DD-r2SCAN run on monoclinic HfO₂ (P2₁/c), vanadium at the hafnium position, lowest-energy configuration for each charge state (remark: the supercell may bias an open shell's anisotropy; not checked against measurements) finished: change in formation energy per unit tensile biaxial strain in the (001) plane for charge state -1 with the Fermi level at the valence band maximum = 34 meV/%, strain coefficient of the formation energy for uniaxial stress along [100], tension positive, charge state q = -1, E_F = VBM = -34 meV/%